Simulation summary

Crystal & Space group & System & Method & DOS near E$_{F}$ (about ±0.2 eV) [states/eV per atom] & Spin polarization around the Fermi energy [%] & Maximum site-projected spin moment [μB] & Total energy per atom referenced to zero strain [meV per atom] & Average of the two in-plane principal stresses (tension taken as positive) [GPa] \\
\hline
CoPdAg$_{2}$In & No. 156 & (0001)-plane biaxial strain: +1.6% & r²SCAN & 0.493 & -26.27 & 2.104 & 4.577 & 2.456 \\